DFT results

CH<sub>3</sub>CH<sub>2</sub>OH* → CH<sub>3</sub>CHOH* + H* on Ru(0001) precovered with 9.8 CO/nm², periodic surface cell of 1.02 square nanometres by r²SCAN+rVV10//rev-vdW-DF2 (remark: the same calculation in rev-vdW-DF2 missed its lab check on clean surfaces' barriers; the barrier may be too high, as the path starts above the reactants' lowest state) → activation energy (E<sub>a</sub>) relative to the adsorbed reactant state 1.33 eV
CH<sub>3</sub>C(O)<sub>2</sub>CHC(O)O* → CH<sub>3</sub>C(O)<sub>2</sub>CHCO* + O* on Rh(100) by rev-vdW-DF2 (remark: this method missed its lab check) → activation energy (E<sub>a</sub>) relative to the adsorbed reactant state 1.05 eV
reaction Al(Me-amd)(CH3)* → Al(CH3)* + Me-amd* on Al/Cu-terminated θ-CuAl2(101), Me-amd: N,N'-dimethylacetamidinate by r²SCAN+rVV10//rev-vdW-DF2 (remark: the same calculation in rev-vdW-DF2 missed its lab check) → activation energy (E<sub>a</sub>) relative to the adsorbed reactant state 0.56 eV
MoO<sub>2</sub>I<sub>2</sub>* → MoO<sub>2</sub>I* + I* on Mo(110) precovered with 10.7 NH/nm², periodic surface cell of 1.12 square nanometres by RPBE//rev-vdW-DF2 (remark: the layer rearranges into a higher form than its reference, and a lower one may exist) → activation energy (E<sub>a</sub>) relative to the adsorbed reactant state 0.73 eV, TS energy vs. gas-phase reactant 0.01 eV, change in transition-state energy from the clean surface, with both energies relative to the gas 3.70 eV
reaction Ni(CH2CHCH)(Cp)* → Ni(Cp)* + CH2CHCH* on Ni/Si-terminated NiSi(010) (axes b < a < c) by r²SCAN+rVV10//rev-vdW-DF2 (remark: the same calculation in rev-vdW-DF2 missed its lab check; an adsorbate's ring lies on the surface, and has nearly left its metal) → activation energy (E<sub>a</sub>) relative to the adsorbed reactant state 0.71 eV
MoF<sub>5</sub>* dissociation into MoF<sub>4</sub>* and F* on the Si-terminated (112) surface of tetragonal MoSi<sub>2</sub> with 6.5 preadsorbed Cl atoms per nm², periodic surface cell of 1.24 square nanometres by RPBE//rev-vdW-DF2 (remark: the surface itself rearranges; the layer rearranges into a higher form than its reference, and a lower one may exist; may include a further rebuilding of the surface) → activation energy (E<sub>a</sub>) relative to the adsorbed reactant state 1.35 eV, TS energy vs. gas-phase reactant 1.29 eV
reaction Co(acac)3* → Co(CH3C(O)CHC(CH2)O)(acac)2* + H* on Si-terminated CoSi2(111) precovered with 2.0 N(CH3)2 per nm², 1.49 nm² cell, acac: acetylacetonate by RPBE//rev-vdW-DF2 (remark: the reactant is unbound in this method, so this means little) → activation energy (E<sub>a</sub>) relative to the adsorbed reactant state 2.84 eV
reaction Ni(tmeda)(C2H5)Cl* → Ni(tmeda)(C2H4)Cl* + H* on Ni(111), tmeda: tetramethylethylenediamine by RPBE//rev-vdW-DF2 → activation energy (E<sub>a</sub>) relative to the adsorbed reactant state 0.76 eV
CHCCCHCCHO* → CHCCCHCCO* + H* on Ir(100) by rev-vdW-DF2 (remark: this method missed its lab check) → activation energy (E<sub>a</sub>) relative to the adsorbed reactant state 0.66 eV
the reaction SiHCl3* → SiCl3* + H* on Si-terminated tetragonal WSi2(112) precovered with 4.8 CH3 per nm², 1.24 nm² cell by RPBE//rev-vdW-DF2 (remark: the layer rearranges into a higher form than its reference, and a lower one may exist; the reactant is unbound in this method, so this means little) → activation energy (E<sub>a</sub>) relative to the adsorbed reactant state 2.40 eV
AlCl2F* → AlCl2* + F* step on Al-terminated D0₂₃-ZrAl3(110) by rev-vdW-DF2 (remark: this method missed its lab check) → activation energy (E<sub>a</sub>) relative to the adsorbed reactant state 0.52 eV, TS energy vs. gas-phase reactant -1.80 eV
the reaction Ni(EtCp)2* → Ni(cyclo[C(CHCH3)CHCHCHCH])(EtCp)* + H* on Al/Ni-terminated NiAl(110) precovered with 1.8 CH3CH(CH2)CH3 per nm², 1.64 nm² cell by RPBE//rev-vdW-DF2 (remark: the reactant is unbound in this method, so this means little) → activation energy (E<sub>a</sub>) relative to the adsorbed reactant state 0.92 eV
the reaction AlH(CH3)2Cl* → Al(CH3)2Cl* + H* on Al/Ru-terminated RuAl(110) by RPBE//rev-vdW-DF2 (remark: the saddle is mainly another motion than the bond's breaking; further bonds break past the saddle) → activation energy (E<sub>a</sub>) relative to the adsorbed reactant state 0.01 eV
SiCl<sub>4</sub>* scission to SiCl<sub>3</sub>* + Cl* on Si-terminated IrSi (011) (axis convention b < a < c) precovered by 19.1 Ir nm⁻², periodic surface cell of 1.57 square nanometres by optB88-vdW//rev-vdW-DF2 (remark: the same calculation in rev-vdW-DF2 missed its lab check on clean surfaces' barriers; the surface itself rearranges) → activation energy (E<sub>a</sub>) relative to the adsorbed reactant state 0.29 eV
reaction Ni(dmap)* → Ni* + dmap* on Al-terminated Ni2Al3(10-11), dmap: 1-dimethylamino-2-propoxide by rev-vdW-DF2 (remark: this method missed its lab check; an earlier saddle may be higher) → activation energy (E<sub>a</sub>) relative to the adsorbed reactant state 0.80 eV
CCHCH<sub>2</sub>CHCCHCH<sub>2</sub>CO* → CCHCH<sub>2</sub>CHCCHCHCO* + H* on Pt(111) by optB88-vdW//rev-vdW-DF2 (remark: the same calculation in rev-vdW-DF2 missed its lab check) → activation energy (E<sub>a</sub>) relative to the adsorbed reactant state 0.96 eV
the reaction SiH2I2* → SiH2I* + I* on Ni-terminated δ-Ni2Si(100) (axes b < a < c) precovered with 2.9 CH2CHCH2 per nm², 1.05 nm² cell by rev-vdW-DF2 (remark: this method missed its lab check on clean surfaces' barriers; the layer rearranges into a higher form than its reference, and a lower one may exist; it may split as it lands; the barrier may be too high, as the path starts above the reactants' lowest state; the saddle has no imaginary mode on a rigid slab; the barrier may be too low, as DFT didn't follow the whole path) → activation energy (E<sub>a</sub>) relative to the adsorbed reactant state 0.88 eV
formation of Mo(PF<sub>3</sub>)* and NH<sub>2</sub>* from Mo(NH<sub>2</sub>)(PF<sub>3</sub>)* on the Mo/N-terminated (001) facet of β-phase Mo<sub>2</sub>N by rev-vdW-DF2 (remark: this method missed its lab check; only an estimate, as no saddle converged; the top lies below the separated reactants or products) → activation energy (E<sub>a</sub>) relative to the adsorbed reactant state 0.26 eV
cyclo[CCH(O)CHCHCH]* + * → cyclo[C(O)CCHCHCH]* + H* over Cu(111) by optB88-vdW//rev-vdW-DF2 (remark: the same calculation in rev-vdW-DF2 missed its lab check) → activation energy (E<sub>a</sub>) relative to the adsorbed reactant state 0.53 eV
reaction Si3H8* → SiH3SiH2SiH2* + H* on Si-terminated C54-TiSi2(111) precovered with 3.9 (Cp) per nm², periodic surface cell of 1.82 square nanometres by rev-vdW-DF2 (remark: this method missed its lab check on clean surfaces' barriers; it may split as it lands; the layer has a lower arrangement that the search missed; the barrier may be too high, as the path starts above the reactants' lowest state; the barrier may be too low, as DFT didn't follow the whole path) → activation energy (E<sub>a</sub>) relative to the adsorbed reactant state 1.70 eV
the reaction Hf(MeCp)(NH3)* → Hf(MeCp)(NH2)* + H* on Hf/N-terminated HfN(100) by optB88-vdW//rev-vdW-DF2 (remark: the same calculation in rev-vdW-DF2 missed its lab check; the barrier may be too low, as DFT didn't follow the whole path) → activation energy (E<sub>a</sub>) relative to the adsorbed reactant state 0.26 eV